[ωB97M-V with measured sublimation enthalpies and rev-vdW-DF2's formation energy of the solid] reaction Co(acac)3(g) + 2 SiH4(g) → CoSi2(s) + 6 C2H4(g) + 3 CO2(g) + 5/2 H2(g), acac: acetylacetonate (remark: this method missed its lab check): reaction enthalpy at 298 K = 1.32 eV
[transition-state theory on rev-vdW-DF2//r2SCAN+rVV10] clean vicinal Si(001)-2×1 with rebonded SB steps, reaction SiH3Cl(g) → SiH2Cl* + H* (dissociative adsorption) at two neighbouring rebonded atoms at a step's foot (bare Si and bare Si), 4.73 nm² cell (remark: r2SCAN+rVV10 missed its lab check on barriers; the steps were kept buckled, though a level form with spins is lower in some methods): log10 of the rate constant of crossing the barrier in s⁻¹ (from the adsorbed state, 800 °C) = 11.2, log10 of the rate constant of crossing the barrier in s⁻¹ (from the adsorbed state, 1000 °C) = 11.3
[r2SCAN+rVV10 on rescaled r2SCAN geometries] RuAl (space group Pm-3m, #221), interstitial hydrogen atom, most stable site, H next to 2 Ru and 2 Al, H taken from H2 gas (remark: not checked against measurements): solution energy (without zero-point energy) = 0.32 eV, solution energy (with zero-point energy from r2SCAN) = 0.43 eV
[r2SCAN meta-GGA] ZrRhGa (space group P-62m, #189), r2SCAN structure: ballistic conductance per area (across the (0001) plane) = 0.564 ×10¹⁵ S/m², ballistic conductance per area (across the (10-10) plane) = 0.309 ×10¹⁵ S/m², ballistic conductance per area (across the (11-20) plane) = 0.311 ×10¹⁵ S/m², ballistic conductance per area (across the (10-11) plane) = 0.527 ×10¹⁵ S/m²
[harmonic transition-state theory on rev-vdW-DF2] AlH(CH3)2Br(ads) → AlH(CH3)2(ads) + Br(ads) on Al-terminated Al3Ta(110) (remark: this method missed its lab check on barriers; the barrier may be too low, as DFT didn't follow the whole path): log10 of the forward rate constant in s⁻¹ (200 °C) = 6.5, log10 of the forward rate constant in s⁻¹ (300 °C) = 7.4, log10 of the forward rate constant in s⁻¹ (400 °C) = 8.0, log10 of the backward rate constant in s⁻¹ (300 °C, per site at unit coverages) = 5.9
[r2SCAN+rVV10] hydroxylated α-cristobalite SiO2(101) (single silanols, 4.9 OH/nm²), N atom (in C7H13N2Zr; bonded to 2 H and Zr; accepting an H bond from O) of the adsorbed product of the step O-Zr(C5H5)(NMe2)2* + NH3 → O-Zr(C5H5)(NH2)(NMe2)* + HNMe2 (earlier: ZrCp(NMe2)3 binds at O-H and loses NMe2 as HNMe2), coverage 0.61 per nm² (remark: the product may have lower forms): shortest bond length N-H = 1.01 Å, longest bond length N-H = 1.02 Å, bond length N-Zr = 2.12 Å, hydrogen-bond length from H to its acceptor (accepted from O) = 1.70 Å, height above the adsorbate-free surface's top heavy atom = 1.7 Å
[PBE0-D3(BJ)//ωB97X-D3(BJ)] reaction BHFCl(g) + e⁻ → BFCl⁺(g) + H(g) + 2e⁻ (remark: not checked against measurements): thermochemical threshold energy at 0 K = 12.31 eV
[PBE0-D3(BJ)] gaseous Hf(nPr)(NMe2)3: Hf-C distance (centre to ligand) = 2.248 Å, Hf-N distance (centre to ligand) = 2.023 Å, intrinsic atomic orbital charge on the central Hf = 1.35 e, Bader charge on the central Hf = 2.38 e
[rev-vdW-DF2] 3L WS2 (AbA/BcB/AbA), sites lettered from the bottom, anions in capitals, in an applied vertical field D/ε0, positive upward, atoms held fixed, steps are vacuum above minus below, without the applied field's own drop (remark: not checked against measurements): electrostatic potential step at 2 V/nm = 3118.5 mV
[ωB97M-V//ωB97X-D3(BJ)] the gas-phase dissociation AuMe(PF3)⁺ → Au(PF3)⁺ + CH3 (remark: not checked against measurements): dissociation energy at 0 K = 1.46 eV
[ωB97M-V with measured sublimation enthalpies] reaction Rh(CH2CHCH2)3(g) + 3/2 H2(g) → Rh(s) + 3 CH3CHCH2(g) (remark: this method missed its lab check): reaction enthalpy at 298 K = -2.56 eV
[PBEsol + non-self-consistent spin-orbit coupling on rescaled r2SCAN geometries] ZrN (space group Fm-3m, #225), freestanding 0.65-nm-thick (110)-oriented thin film, 4 atomic layers, 300 K, current along [001] (remark: not checked against measurements; functionals differ widely on its moments): ballistic conductance per width (Fermi level shifted by -0.2 eV) = 5.47 G₀/nm, ballistic conductance per width (Fermi level shifted by -0.1 eV) = 4.95 G₀/nm, ballistic conductance per width (Fermi level shifted by +0.1 eV) = 4.64 G₀/nm, ballistic conductance per width (Fermi level shifted by +0.2 eV) = 5.82 G₀/nm